MEAM (force field) gives Mn3FeNi12 (P4/mmm, No. 123) a bulk elastic modulus of 178 GPa.